First-principles data

- isolated neutral Ne–Pd atom pair, lowest-energy electronic solution found, classical scattering integral over the repulsive part of the pair potential, energy as ECM: scalar-relativistic PBE0 (remark: not checked against measurements) momentum-transfer cross section at 100 eV 3.18 Å², momentum-transfer cross section at 300 eV 1.88 Å², momentum-transfer cross section at 1000 eV 0.941 Å², momentum-transfer cross section at 3000 eV 0.443 Å²
- an isolated pair of neutral Cs and Os atoms, lowest electronic state found, classical scattering by the repulsive part of the potential, by centre-of-mass energy: scalar-relativistic r2SCAN (remark: not checked against measurements) momentum-transfer cross section at 100 eV 5.74 Å², momentum-transfer cross section at 300 eV 3.81 Å², momentum-transfer cross section at 1000 eV 2.22 Å², momentum-transfer cross section at 3000 eV 1.25 Å²
- isolated neutral Li–Na atom pair, lowest-energy electronic solution found, classical scattering integral over the repulsive part of the pair potential, energy as ECM: scalar-relativistic PBE0 (remark: not checked against measurements) momentum-transfer cross section at 100 eV 1.23 Å², momentum-transfer cross section at 300 eV 0.534 Å², momentum-transfer cross section at 1000 eV 0.167 Å², momentum-transfer cross section at 3000 eV 0.0506 Å²
- isolated neutral Co–Pd atom pair, lowest-energy electronic solution found, classical scattering integral over the repulsive part of the pair potential, energy as ECM: scalar-relativistic PBE0 (remark: not checked against measurements) momentum-transfer cross section at 100 eV 3.90 Å², momentum-transfer cross section at 300 eV 2.47 Å², momentum-transfer cross section at 1000 eV 1.39 Å², momentum-transfer cross section at 3000 eV 0.757 Å²
- isolated neutral Cd–Ir atom pair, lowest-energy electronic solution found, classical scattering integral over the repulsive part of the pair potential, energy as ECM: scalar-relativistic MP2 (remark: not checked against measurements) momentum-transfer cross section at 100 eV 5.49 Å², momentum-transfer cross section at 300 eV 3.59 Å²
- isolated neutral Se–Pt atom pair, lowest-energy electronic solution found, classical scattering integral over the repulsive part of the pair potential, energy as ECM: scalar-relativistic r2SCAN (remark: not checked against measurements) momentum-transfer cross section at 100 eV 4.74 Å², momentum-transfer cross section at 300 eV 3.16 Å², momentum-transfer cross section at 1000 eV 1.80 Å², momentum-transfer cross section at 3000 eV 1.00 Å²
- isolated neutral Cu–Rb atom pair, lowest-energy electronic solution found, classical scattering integral over the repulsive part of the pair potential, energy as ECM: scalar-relativistic CCSD(T) (remark: not checked against measurements) momentum-transfer cross section at 100 eV 3.82 Å², momentum-transfer cross section at 300 eV 2.39 Å², momentum-transfer cross section at 1000 eV 1.36 Å², momentum-transfer cross section at 3000 eV 0.706 Å²
- an isolated pair of neutral Mg atoms, lowest electronic state found, classical scattering by the repulsive part of the potential, by centre-of-mass energy: scalar-relativistic LDA (remark: not checked against measurements) momentum-transfer cross section at 100 eV 2.37 Å², momentum-transfer cross section at 300 eV 1.32 Å², momentum-transfer cross section at 1000 eV 0.530 Å², momentum-transfer cross section at 3000 eV 0.211 Å²
- an isolated pair of neutral Br and Bi atoms, lowest electronic state found, classical scattering by the repulsive part of the potential, by centre-of-mass energy: scalar-relativistic PBE0 (remark: not checked against measurements) momentum-transfer cross section at 100 eV 5.51 Å², momentum-transfer cross section at 300 eV 3.49 Å², momentum-transfer cross section at 1000 eV 1.98 Å², momentum-transfer cross section at 3000 eV 1.08 Å²
- an isolated pair of neutral F and La atoms, lowest electronic state found, classical scattering by the repulsive part of the potential, by centre-of-mass energy: scalar-relativistic ωB97M-V (remark: not checked against measurements) momentum-transfer cross section at 100 eV 3.11 Å², momentum-transfer cross section at 300 eV 1.98 Å², momentum-transfer cross section at 1000 eV 0.996 Å²
- isolated neutral Cs–Bi atom pair, lowest-energy electronic solution found, classical scattering integral over the repulsive part of the pair potential, energy as ECM: scalar-relativistic PBE0 (remark: not checked against measurements) momentum-transfer cross section at 100 eV 6.69 Å², momentum-transfer cross section at 300 eV 4.23 Å², momentum-transfer cross section at 1000 eV 2.42 Å², momentum-transfer cross section at 3000 eV 1.34 Å²
- isolated neutral C–Nb atom pair, lowest-energy electronic solution found, classical scattering integral over the repulsive part of the pair potential, energy as ECM: scalar-relativistic Hartree-Fock (remark: not checked against measurements) momentum-transfer cross section at 100 eV 2.46 Å², momentum-transfer cross section at 300 eV 1.45 Å², momentum-transfer cross section at 1000 eV 0.676 Å², momentum-transfer cross section at 3000 eV 0.294 Å²
- isolated neutral Y–In atom pair, lowest-energy electronic solution found, classical scattering integral over the repulsive part of the pair potential, energy as ECM: scalar-relativistic PBE0 (remark: not checked against measurements) momentum-transfer cross section at 100 eV 5.26 Å², momentum-transfer cross section at 300 eV 3.25 Å², momentum-transfer cross section at 1000 eV 1.82 Å², momentum-transfer cross section at 3000 eV 0.967 Å²
- isolated neutral Zr–Pb atom pair, lowest-energy electronic solution found, classical scattering integral over the repulsive part of the pair potential, energy as ECM: scalar-relativistic CCSD(T) (remark: not checked against measurements; less sure, as one determinant describes the pair poorly) momentum-transfer cross section at 100 eV 5.79 Å², momentum-transfer cross section at 300 eV 3.66 Å², momentum-transfer cross section at 1000 eV 2.08 Å², momentum-transfer cross section at 3000 eV 1.15 Å²
- an isolated pair of neutral Fe and La atoms, lowest electronic state found, classical scattering by the repulsive part of the potential, by centre-of-mass energy: scalar-relativistic LDA (remark: not checked against measurements) momentum-transfer cross section at 100 eV 3.88 Å², momentum-transfer cross section at 300 eV 2.61 Å², momentum-transfer cross section at 1000 eV 1.50 Å², momentum-transfer cross section at 3000 eV 0.802 Å²
- isolated neutral Zr–Ta atom pair, lowest-energy electronic solution found, classical scattering integral over the repulsive part of the pair potential, energy as ECM: scalar-relativistic ωB97M-V (remark: not checked against measurements) momentum-transfer cross section at 100 eV 4.81 Å², momentum-transfer cross section at 300 eV 3.20 Å², momentum-transfer cross section at 1000 eV 1.86 Å², momentum-transfer cross section at 3000 eV 1.04 Å²
- isolated neutral B–Kr atom pair, lowest-energy electronic solution found, classical scattering integral over the repulsive part of the pair potential, energy as ECM: scalar-relativistic LDA (remark: not checked against measurements) momentum-transfer cross section at 100 eV 2.49 Å², momentum-transfer cross section at 300 eV 1.30 Å², momentum-transfer cross section at 1000 eV 0.566 Å², momentum-transfer cross section at 3000 eV 0.228 Å²
- isolated neutral O–Zn atom pair, lowest-energy electronic solution found, classical scattering integral over the repulsive part of the pair potential, energy as ECM: scalar-relativistic ωB97M-V (remark: not checked against measurements) momentum-transfer cross section at 100 eV 2.24 Å², momentum-transfer cross section at 300 eV 1.27 Å², momentum-transfer cross section at 1000 eV 0.618 Å², momentum-transfer cross section at 3000 eV 0.279 Å²
- isolated neutral Nb–Os atom pair, lowest-energy electronic solution found, classical scattering integral over the repulsive part of the pair potential, energy as ECM: scalar-relativistic r2SCAN (remark: not checked against measurements) momentum-transfer cross section at 100 eV 4.69 Å², momentum-transfer cross section at 300 eV 3.23 Å², momentum-transfer cross section at 1000 eV 1.93 Å², momentum-transfer cross section at 3000 eV 1.08 Å²
- isolated neutral Fe–Zr atom pair, lowest-energy electronic solution found, classical scattering integral over the repulsive part of the pair potential, energy as ECM: scalar-relativistic LDA (remark: not checked against measurements) momentum-transfer cross section at 100 eV 3.44 Å², momentum-transfer cross section at 300 eV 2.29 Å², momentum-transfer cross section at 1000 eV 1.34 Å², momentum-transfer cross section at 3000 eV 0.696 Å²
- an isolated pair of neutral Be and W atoms, lowest electronic state found, classical scattering by the repulsive part of the potential, by centre-of-mass energy: scalar-relativistic Hartree-Fock (remark: not checked against measurements) momentum-transfer cross section at 100 eV 2.41 Å², momentum-transfer cross section at 300 eV 1.34 Å², momentum-transfer cross section at 1000 eV 0.623 Å², momentum-transfer cross section at 3000 eV 0.274 Å²
- an isolated pair of neutral Li and Ti atoms, lowest electronic state found, classical scattering by the repulsive part of the potential, by centre-of-mass energy: scalar-relativistic LDA (remark: not checked against measurements) momentum-transfer cross section at 100 eV 1.57 Å², momentum-transfer cross section at 300 eV 0.743 Å², momentum-transfer cross section at 1000 eV 0.292 Å², momentum-transfer cross section at 3000 eV 0.103 Å²
- isolated neutral Na–Ge atom pair, lowest-energy electronic solution found, classical scattering integral over the repulsive part of the pair potential, energy as ECM: scalar-relativistic LDA (remark: not checked against measurements) momentum-transfer cross section at 100 eV 2.83 Å², momentum-transfer cross section at 300 eV 1.69 Å², momentum-transfer cross section at 1000 eV 0.812 Å², momentum-transfer cross section at 3000 eV 0.371 Å²
- an isolated pair of neutral Rh and Pt atoms, lowest electronic state found, classical scattering by the repulsive part of the potential, by centre-of-mass energy: scalar-relativistic r2SCAN (remark: not checked against measurements) momentum-transfer cross section at 100 eV 5.07 Å², momentum-transfer cross section at 300 eV 3.40 Å², momentum-transfer cross section at 1000 eV 2.03 Å², momentum-transfer cross section at 3000 eV 1.15 Å²